DFT results

Q: What does PET-OMAD-S (machine-learned potential) give for Al$_{5}$As$_{4}$Sb [I-4]?
A: The energy of formation is -0.36 eV/atom.

Task: estimate the LDA result for PtNiAl$_{2}$ [I-4m2].
Answer: energy of formation -0.79 eV/atom